First-principles data

Calculations on cubic Fe3Ir (space group Pm-3m) with r2SCAN meta-GGA yield a D_calc of 11.42 g/cm^3, a decomposition energy (negative if stable) of 150 meV atom⁻¹, an atomisation energy per atom of 5.29 eV atom⁻¹ and an electronic DOS g(E_F) of 0.97 per eV per atom.